Calculated properties

## Ti2GaN [P63/mmc], Hf substituting for Ti, 1 in 16
r2SCAN results
mean density of states in a window of roughly ±0.4 eV centred on E_F: 0.415 states/eV per atom

## orthorhombic Ta4N3 [Fmmm, No. 69]
HSE06 results
mean density of states in a window of roughly ±0.4 eV centred on E_F: 0.254 states/eV per atom

## monoclinic Pd2InF8 [C2/m, No. 12]
PBEsol results
mean density of states in a window of roughly ±0.4 eV centred on E_F: 0.247 states/eV per atom

## tetragonal CaPt2B2C [I4/mmm, No. 139], neutral C_B defect, 30-atom cell
PBEsol results
mean density of states in a window of roughly ±0.4 eV centred on E_F: 0.193 states/eV per atom

## tetragonal Ti2NbPd9 [P4/mmm, No. 123], neutral V_Pd defect (site 4 of 4), 48-atom cell
MS-B86bl results
mean density of states in a window of roughly ±0.4 eV centred on E_F: 0.937 states/eV per atom

## trigonal MnFe5Ge3 [P-31m, No. 162], Co_Mn defect (8-fold site), 1 in 4
GAM results
mean density of states in a window of roughly ±0.4 eV centred on E_F: 0.927 states/eV per atom
spin polarization P close to the Fermi level: -41.94 %
net μ_spin per cell: 47.99 μ_B
maximum site-projected spin moment: 2.878 μ_B

## tetragonal Ba3AlO5 [I4/mcm, No. 140], Rb_Ba defect (10-fold site), 1 in 24
r2SCAN results
mean density of states in a window of roughly ±0.4 eV centred on E_F: 0.851 states/eV per atom

## hexagonal Mg2Sc3Pd3 [P6_3/mcm, No. 193], neutral V_Sc defect, 32-atom cell
r2SCAN results
mean density of states in a window of roughly ±0.4 eV centred on E_F: 0.712 states/eV per atom

## orthorhombic SnSb3 [Pmm2, No. 25], neutral H_i defect, 32-atom cell
LDA results
mean density of states in a window of roughly ±0.4 eV centred on E_F: 0.409 states/eV per atom

## hexagonal NbMo3S4Se4 [P-6m2, No. 187], neutral S_Se defect (next to 3 Mo), 36-atom cell
MS-PBEl results
mean density of states in a window of roughly ±0.4 eV centred on E_F: 0.218 states/eV per atom

## rhombohedral BaAu6Si8 [R-3, No. 148], neutral Si_i defect, 30-atom cell
PBEsol results
mean density of states in a window of roughly ±0.4 eV centred on E_F: 0.312 states/eV per atom

## tetragonal MgCu2SnSe4 [P-42m, No. 111]
vdW-DF-C09 results
remark: doubtful: the average over energy may be far from the value at the Fermi level itself, and can even change the other way
mean density of states in a window of roughly ±0.4 eV centred on E_F: 0.281 states/eV per atom